DFT results

| Formula | Space group | Case | Functional | Remark | Surface energy [J/m²] |
|---|---|---|---|---|---|
| ordered Ta0.5Nb2.5W | I4/mmm | (1 0 0)-oriented surface, 11.4 Å slab | r2SCAN+SOC | doubtful: it includes the strain energy of another functional's geometry | 2.55 |